First-principles data

r2SCAN+rVV10 predicts that benzaldehyde adsorbed on bare α-MoO3(010) (coverage 0.77 per nm², intact) has a shortest non-bonded adsorbate O to surface Mo distance of 3.28 Å and a largest change in d(C–C) from the free to the adsorbed molecule of -0.010 Å.